First-principles data

* monoclinic PbGa$_2$GeTe$_2$ (C2/m): r2SCAN+D3(BJ) density of states N(E) averaged over approximately E$_F$ ± 0.4 eV 0.069 states/eV per atom
* Co4HfZrSi4 (P4/mmm): SCAN density of states N(E) averaged over approximately E$_F$ ± 0.4 eV 0.461 states/eV per atom
* HfW5N6 (P-31m), neutral H interstitial, 36-atom cell: DFT-PBE density of states N(E) averaged over approximately E$_F$ ± 0.4 eV 0.406 states/eV per atom
* orthorhombic Cu-Ir-Al compound CuIrAl (Pmmm): DFT-PBEsol density of states N(E) averaged over approximately E$_F$ ± 0.4 eV 0.354 states/eV per atom
* triclinic Ta$_2$W$_2$Se$_7$Te (P1): DFT (LDA) density of states N(E) averaged over approximately E$_F$ ± 0.4 eV 0.487 states/eV per atom
* tetragonal Br₅ClK₂W (I4mm, No. 107): DFT-PBE (remark: doubtful) density of states N(E) averaged over approximately E$_F$ ± 0.4 eV 0.766 states/eV per atom
* PtNiSi2 (Pm), Ge substituting for Si (next to 2 Ni, 4 Pt and 5 Si), 8.33% Ge: AM05 density of states N(E) averaged over approximately E$_F$ ± 0.4 eV 0.288 states/eV per atom
* orthorhombic tungsten hafnium titanium oxide (W$_2$HfTiO$_8$) (Pmmm): DFT-r2SCAN density of states N(E) averaged over approximately E$_F$ ± 0.4 eV 0.441 states/eV per atom
* tetragonal titanium selenide (Ti$_5$Se$_4$) (I4/m), neutral selenium self-interstitial, 27 atoms/cell: r2SCAN+rVV10 density of states N(E) averaged over approximately E$_F$ ± 0.4 eV 0.679 states/eV per atom
* monoclinic lithium zinc silicide (Li$_2$ZnSi$_3$) (Cm), arsenic-for-silicon substitution (next to 3 Li and 4 Si), on 1 of 12 sublattice sites: DFT-PBE density of states N(E) averaged over approximately E$_F$ ± 0.4 eV 0.208 states/eV per atom
* tetragonal V$_5$B$_2$Si (I4/mcm), carbon-for-boron substitution, 25% C-doped: DFT-PBEsol density of states N(E) averaged over approximately E$_F$ ± 0.4 eV 0.390 states/eV per atom
* rhombohedral Sc-Al compound ScAl (R$\bar{3}$m), biaxially strained by +4.5% in the (111) plane: DFT-PBE density of states N(E) averaged over approximately E$_F$ ± 0.4 eV 0.591 states/eV per atom